Calculated properties

bare (100) face of TiN, surface Ti atom (bonded to 5 N, and to O of the adsorbate; 0.1 Å above the adsorbate-free surface's top heavy atom) beside intact adsorbed benzaldehyde, adsorbate coverage of 0.86 per nm² / PBEsol ΔSCF on r2SCAN+rVV10 geometries (remark: its lab check passed, but had no case like this) / E_B(Ti 2p3/2) − E_B(substrate Ti 2p3/2): 0.60 eV
clean C54-TiSi2(001), surface Ti atom (bonded to 8 Si, and to Cl of the adsorbate; level with the adsorbate-free surface's top heavy atom) beside intact adsorbed SiMe3Cl, adsorbate coverage of 0.64 per nm² / PBEsol ΔSCF on r2SCAN+rVV10 geometries (remark: its lab check passed, but had no case like this; the thin slab distorts; the surface is metastable, as it has a lower form; at best metastable, as a reacted form is lower) / E_B(Ti 2p3/2) − E_B(substrate Ti 2p3/2): 0.52 eV